First-principles data

SiC (space group F-43m), Cr on Si's site at the C core of the Lomer edge dislocation, Burgers vector 1/2⟨110⟩, line along ⟨110⟩, glide plane (001), core structure: 5/7 ring, one defect per 12.3 Å of line / DFT-r2SCAN (remark: the crystal between the cell's cores is strongly sheared) / distance from Cr to its nearest atom (at the core, charge 0): 2.00 Å / Löwdin charge of Cr (at the core, charge 0): 1.14 e / Hirshfeld moment of Cr (at the core, charge 0): 2.19 μB / distance of its best site from the core's centre (charge 0): 3.1 Å / excess Voronoi volume of its best site in the clean core (charge 0): 19.8 %